With ωB97M(2)//PBE0-D3(BJ), we obtain for the gas-phase reaction LuCl3 → LuCl2 + Cl (remark: not checked against measurements) a bond dissociation energy at 298 K (as an enthalpy) of 491.7 kJ mol⁻¹. With rev-vdW-DF2, we obtain for the reaction Al(acac)(CH3)2* → Al(CH3)2* + acac* on Al-terminated RuAl(100) (acac: acetylacetonate) (remark: this method missed its lab check; DFT didn't follow the whole path) an Ea from the adsorbed reactant of 2.09 eV and an apparent activation energy relative to the gas-phase reactant of -0.56 eV.